DFT results

According to LDA (VWN), the (11-20) surface of CuAg₅ (P-3m1, no. 164) (8.5 Å slab) has a calculated electronic band gap of 0.00 eV.

At the SOGGA level, a substitutional Pt impurity at the Bi site (6-fold site) in pilsenite (Bi₄Te₃) (on 1 of 16 sublattice sites) shows a substitution energy E_sub of 0.71 eV.